With r2SCAN, we obtain for La3Rh2Cu2Si4 (space group Immm) a volume-normalized absorption cross section of a small nanosphere in water (400–700 nm) of 20 μm²/μm³ and a volume-normalized absorption cross section of a small nanosphere in water (700–1350 nm) of 5.5 μm²/μm³.

With r2SCAN, we obtain for rhombohedral Sn3Rh4Y (space group R-3m, no. 166) a volume-normalized absorption cross section of a small nanosphere in water (400–700 nm) of 17 μm²/μm³ and a volume-normalized absorption cross section of a small nanosphere in water (700–1350 nm) of 7.9 μm²/μm³.

With r2SCAN, we obtain for TaGe (space group Immm) a volume-normalized absorption cross section of a small nanosphere in water (400–700 nm) of 12 μm²/μm³ and a volume-normalized absorption cross section of a small nanosphere in water (700–1350 nm) of 4.2 μm²/μm³.

With r2SCAN, we obtain for tetragonal PtRuTi2 (space group P4/mmm, no. 123) a volume-normalized absorption cross section of a small nanosphere in water (400–700 nm) of 9.7 μm²/μm³ and a volume-normalized absorption cross section of a small nanosphere in water (700–1350 nm) of 5.6 μm²/μm³.

Calculations on hexagonal Zn3MgCa2 (space group P63/mmc, no. 194) with r2SCAN yield a volume-normalized absorption cross section of a small nanosphere in water (400–700 nm) of 29 μm²/μm³ and a volume-normalized absorption cross section of a small nanosphere in water (700–1350 nm) of 2.9 μm²/μm³.

With r2SCAN, we obtain for orthorhombic Bi2SnInAu4 (space group Imma, no. 74) a volume-normalized absorption cross section of a small nanosphere in water (400–700 nm) of 7.3 μm²/μm³ and a volume-normalized absorption cross section of a small nanosphere in water (700–1350 nm) of 1.8 μm²/μm³.

With r2SCAN, we obtain for monoclinic Rh2Ni2Ti3 (space group C2/m, no. 12) a volume-normalized absorption cross section of a small nanosphere in water (400–700 nm) of 9.3 μm²/μm³ and a volume-normalized absorption cross section of a small nanosphere in water (700–1350 nm) of 3.6 μm²/μm³.

With r2SCAN, we obtain for tetragonal Co2La3Si2N3 (space group I4/mmm, no. 139) a volume-normalized absorption cross section of a small nanosphere in water (400–700 nm) of 14 μm²/μm³ and a volume-normalized absorption cross section of a small nanosphere in water (700–1350 nm) of 7.6 μm²/μm³.

With r2SCAN, we obtain for rhombohedral Cu7Sr2 (space group R-3m, no. 166) a volume-normalized absorption cross section of a small nanosphere in water (400–700 nm) of 28 μm²/μm³ and a volume-normalized absorption cross section of a small nanosphere in water (700–1350 nm) of 3.7 μm²/μm³.

With r2SCAN, we obtain for Ag6Zn12Al (space group R-3) a volume-normalized absorption cross section of a small nanosphere in water (400–700 nm) of 8.7 μm²/μm³ and a volume-normalized absorption cross section of a small nanosphere in water (700–1350 nm) of 2.4 μm²/μm³.

Calculations on DyCuIn (space group P-62m) with r2SCAN yield a volume-normalized absorption cross section of a small nanosphere in water (400–700 nm) of 16 μm²/μm³ and a volume-normalized absorption cross section of a small nanosphere in water (700–1350 nm) of 5.0 μm²/μm³.

Calculations on tetragonal Ag2ScSb (space group P4/mmm, no. 123) with r2SCAN yield a volume-normalized absorption cross section of a small nanosphere in water (400–700 nm) of 16 μm²/μm³ and a volume-normalized absorption cross section of a small nanosphere in water (700–1350 nm) of 5.9 μm²/μm³.

Calculations on tetragonal Ir4RhTi5 (space group P4/mmm, no. 123) with r2SCAN yield a volume-normalized absorption cross section of a small nanosphere in water (400–700 nm) of 8.6 μm²/μm³ and a volume-normalized absorption cross section of a small nanosphere in water (700–1350 nm) of 5.2 μm²/μm³.

With r2SCAN, we obtain for tetragonal W6VTa (space group P4/mmm, no. 123) a volume-normalized absorption cross section of a small nanosphere in water (400–700 nm) of 12 μm²/μm³ and a volume-normalized absorption cross section of a small nanosphere in water (700–1350 nm) of 4.4 μm²/μm³.

Calculations on tetragonal InLa4Ge2 (space group I-42d, no. 122) with r2SCAN yield a volume-normalized absorption cross section of a small nanosphere in water (400–700 nm) of 18 μm²/μm³ and a volume-normalized absorption cross section of a small nanosphere in water (700–1350 nm) of 6.3 μm²/μm³.

With r2SCAN, we obtain for rhombohedral RhNi3Ca2 (space group R-3m, no. 166) a volume-normalized absorption cross section of a small nanosphere in water (400–700 nm) of 22 μm²/μm³ and a volume-normalized absorption cross section of a small nanosphere in water (700–1350 nm) of 4.5 μm²/μm³.

With r2SCAN+rVV10, we obtain for trigonal copper indium diselenide (space group P3m1, no. 156) a volume-normalized absorption cross section of a small nanosphere in water (400–700 nm) of 8.8 μm²/μm³ and a volume-normalized absorption cross section of a small nanosphere in water (700–1350 nm) of 1.8 μm²/μm³.

With r2SCAN, we obtain for hexagonal InAuNd (space group P-62m, no. 189) a volume-normalized absorption cross section of a small nanosphere in water (400–700 nm) of 14 μm²/μm³ and a volume-normalized absorption cross section of a small nanosphere in water (700–1350 nm) of 4.4 μm²/μm³.

With r2SCAN, we obtain for Zr3Cu9Al2 (space group Immm) a volume-normalized absorption cross section of a small nanosphere in water (400–700 nm) of 19 μm²/μm³ and a volume-normalized absorption cross section of a small nanosphere in water (700–1350 nm) of 5.0 μm²/μm³.

Calculations on Ca2IrZn6 (space group P-3m1) with r2SCAN yield a volume-normalized absorption cross section of a small nanosphere in water (400–700 nm) of 17 μm²/μm³ and a volume-normalized absorption cross section of a small nanosphere in water (700–1350 nm) of 4.2 μm²/μm³.

Calculations on orthorhombic Ir2Mg2Sc (space group Cmmm, no. 65) with r2SCAN yield a volume-normalized absorption cross section of a small nanosphere in water (400–700 nm) of 22 μm²/μm³ and a volume-normalized absorption cross section of a small nanosphere in water (700–1350 nm) of 4.0 μm²/μm³.

Calculations on tetragonal Bi4Y5Se (space group I4/m, no. 87) with r2SCAN+rVV10 yield a volume-normalized absorption cross section of a small nanosphere in water (400–700 nm) of 12 μm²/μm³ and a volume-normalized absorption cross section of a small nanosphere in water (700–1350 nm) of 4.2 μm²/μm³.

Calculations on tetragonal SnSbO4 (space group I41md, no. 109) with r2SCAN yield a volume-normalized absorption cross section of a small nanosphere in water (400–700 nm) of 11 μm²/μm³ and a volume-normalized absorption cross section of a small nanosphere in water (700–1350 nm) of 20 μm²/μm³.

With r2SCAN, we obtain for tetragonal Au2LaSr (space group P4/mmm, no. 123) a volume-normalized absorption cross section of a small nanosphere in water (400–700 nm) of 38 μm²/μm³ and a volume-normalized absorption cross section of a small nanosphere in water (700–1350 nm) of 7.3 μm²/μm³.